Computed values

r2SCAN+rVV10 gives the (31-2) facet of Nb3Mo7 (space group C2/m, no. 12) a surface energy per unit area of 3.2 J m⁻².